Cu2WO4 (space group P-1) was studied in r²SCAN, where its isochoric specific heat at 298 K equals 0.361 J/(g K).
Within r²SCAN, Gd2Be2GeO7 (space group P-42_1m) is found to have an isochoric specific heat at 298 K of 0.399 J/(g K).
ZnBeSe2 (space group P3m1) was studied in r²SCAN, where its isochoric specific heat at 298 K equals 0.380 J/(g K).
Within r²SCAN, LiOsF6 (space group R-3) is found to have an isochoric specific heat at 298 K of 0.515 J/(g K).
copper(II) trifluoromethanesulfonate (space group P-1) was studied in r²SCAN+rVV10, where its isochoric specific heat at 298 K equals 0.744 J/(g K).
Within r²SCAN+U, Mg30NiVO32 (space group P4/mmm) is found to have an isochoric specific heat at 298 K of 0.871 J/(g K).
Ag3Hf2F14 (space group P-1) was studied in r²SCAN, where its isochoric specific heat at 298 K equals 0.431 J/(g K).
CuCo4AlSe8 (space group F-43m) was studied in r²SCAN, where its isochoric specific heat at 298 K equals 0.333 J/(g K).
Within r²SCAN+rVV10, Sr2SnSbAs (space group P2_1/m) is found to have an isochoric specific heat at 298 K of 0.247 J/(g K).
BiAsO3 (space group P2_1/c) was studied in r²SCAN, where its isochoric specific heat at 298 K equals 0.303 J/(g K).
Within r²SCAN, Sr2ZnS3 (space group Pnma) is found to have an isochoric specific heat at 298 K of 0.416 J/(g K).
zinc metaphosphate (space group Cc) was studied in r²SCAN, where its isochoric specific heat at 298 K equals 0.639 J/(g K).
Within r²SCAN, Ca2MnWN4 (space group Pmn21) is found to have an isochoric specific heat at 298 K of 0.408 J/(g K).
Within r²SCAN+U, nickel(II) orthosilicate spinel is found to have an isochoric specific heat at 298 K of 0.576 J/(g K).
Within r²SCAN, lithium metaplumbate (space group C2/c) is found to have an isochoric specific heat at 298 K of 0.460 J/(g K).
Ga2Te2S (space group Cc) was studied in r²SCAN+rVV10, where its isochoric specific heat at 298 K equals 0.275 J/(g K).
Within r²SCAN+rVV10, Ag2ZnSiTe4 (space group I-42m) is found to have an isochoric specific heat at 298 K of 0.233 J/(g K).
BaZnPF (space group P4/nmm) was studied in r²SCAN, where its isochoric specific heat at 298 K equals 0.368 J/(g K).
Within r²SCAN, CsSi(P2O7)F (space group P21) is found to have an isochoric specific heat at 298 K of 0.532 J/(g K).
hexagonal strontium aluminate (space group P6_3) was studied in r²SCAN, where its isochoric specific heat at 298 K equals 0.592 J/(g K).
Within r²SCAN, Ba2LaAg5S6 (space group C2/m) is found to have an isochoric specific heat at 298 K of 0.291 J/(g K).
La3VO6 (space group Cmc2_1) was studied in r²SCAN+U, where its isochoric specific heat at 298 K equals 0.371 J/(g K).
Within r²SCAN, T2-MgAl2C2 is found to have an isochoric specific heat at 298 K of 0.847 J/(g K).
SrFe2O4 (space group P2_1/m) was studied in r²SCAN+U, where its isochoric specific heat at 298 K equals 0.532 J/(g K).